{"formula": "amorphous TiO2 with 4.1 OH per nm²", "case": "reaction O-H* + Hf(NMe2)4 → O-Hf(NMe2)3* + HNMe2 (Hf(NMe2)4 = tetrakis(dimethylamido)hafnium) at a full inhibitor layer of trimethoxy(propyl)silane (bound by Si(nPr)(OMe)3 + H* → SiC5H13O2* + CH4O; 2.0 per nm²), 1.46 nm² cell, gas at 10 Pa", "xc": "transition-state theory on HSE06-D3(BJ)//r2SCAN+rVV10", "remark": "not checked against measurements; from a constrained structure, not a true saddle; one patch of a glass that a learned potential made; other bonds change too; the top may be a constrained point on the way into the layer; with estimated vibrations", "log10 of the net rate per site in s⁻¹ at 150 °C, ignoring competing reactions": -4.8, "log10 of the net rate per site in s⁻¹ at 250 °C, ignoring competing reactions": -5.1, "log10 of the net rate per site in s⁻¹ at 350 °C, ignoring competing reactions": -5.2}
{"formula": "MgO", "sg": "Fm-3m", "case": "N on O's site, charge +1, spin 1, about D3d symmetry, nucleus: Mg with 5 O at 2.01 to 2.10 Å and 1 N at 2.22 Å, 2.22 Å from the atom with the most spin, mean of 6 alike", "xc": "PBEsol on HSE06 geometries", "²⁵Mg quadrupolar coupling constant CQ [MHz]": 0.31, "net spin within the atom's Voronoi cell [electrons]": 0.010}
{"formula": "beta-Si3N4", "case": "H–Ti complex (H_i–Ti_Si), charge -2, Cs symmetry, local vibrational mode: the 6th highest of 7, mostly of atoms other than the defect's H, in a phonon gap", "xc": "r2SCAN meta-GGA", "modal KE fraction (N neighbour, 2.12 Å from defect H)": 0.23, "squared amplitude of the normalized mass-weighted eigenvector on a Si atom 1.74 Å from the defect H": 0.10, "fractional contribution to the mode kinetic energy from a N atom in the neighbourhood of the defect": 0.10, "squared amplitude of the normalized mass-weighted eigenvector on a Si atom 1.75 Å from the defect H": 0.09, "fractional contribution to the mode's kinetic energy from the larger contributor of 2 nitrogen atoms 2.14 Å from the defect's hydrogen": 0.09, "fraction of the mode's kinetic energy on an N atom 2.14 Å from the defect's H (smaller fraction of 2 such atoms)": 0.08}
{"formula": "gaseous MoCp(NH2)2⁻", "case": "triplet, anion of: diamido(cyclopentadienyl)molybdenum", "xc": "PBE0-D3(BJ)//ωB97X-D3(BJ)", "remark": "the singlet is spin-contaminated, so the true gap may differ much; a ground state's spin is unsure", "electronic energy difference (singlet minus triplet) [eV]": 0.04}
{"formula": "Al2Au", "sg": "Fm-3m", "case": "Al vacancy (V_Al)", "xc": "r2SCAN meta-GGA", "relaxation volume in a 96-site supercell [Å^3]": -2.6}
{"formula": "ion-pair production in the gas phase (e + IrF(NH2) → IrF⁺ + NH2⁻ + e)", "xc": "r2SCAN-D4//ωB97X-D3(BJ)", "remark": "not checked against measurements; a ground state's spin is unsure", "reaction threshold energy from thermochemistry at 0 K [eV]": 12.76}
{"formula": "gaseous Zr(NHMe)(NMe2)3", "xc": "PBE0-D3(BJ)", "molecular dipole moment [D]": 0.40, "E_HOMO [eV]": -5.66, "theoretical HOMO–LUMO gap [eV]": 5.35, "E_ZPE [kJ mol⁻¹]": 778.1, "standard entropy S° at 298 K [J/(mol K)]": 609, "calculated harmonic wavenumber of the strongest IR absorption band [cm-1]": 2959}
{"formula": "reaction Sc(Me-amd)3* + H* → Sc(Me-amd)2* + HMe-amd* on Al/Sc-terminated Al3Sc(111)", "case": "HMe-amd: N,N'-dimethylacetamidine, Me-amd: N,N'-dimethylacetamidinate", "xc": "optB88-vdW//rev-vdW-DF2", "remark": "the same calculation in rev-vdW-DF2 missed its lab check; the saddle is only one stage's, and another may be higher; DFT didn't follow the whole path", "E_act vs. separately adsorbed reactants [eV]": 1.36}